Calculated properties

When a neutral O-site vacancy (site 3 of 4) in ZnTiNb₂O₈ in P2 (24-site supercell) is calculated with HSE, the calculated widest gap near the Fermi level is 2.640 eV and the calculated gap between filled and empty levels is 1.230 eV.

When an atomically thin sheet of Sn₂TeS₆ in P3̄1m (thickness 1 layer) is calculated with revTPSS, the calculated smallest direct gap is 1.859 eV.

We ran GGA-PBEsol on an Ag atom occupying a Cu lattice site (site 3 of 3) in Ca₂Cu₄AlGe₃ in C222 (on 1 of 12 sublattice sites) and found that its substitution energy is 0.3 eV.

When a neutral Si interstitial in HfCoSi in Pnma (24-atom cell) is calculated with r²SCAN-L, the density of states within about 0.4 eV of the Fermi level is 0.495 states/eV per atom.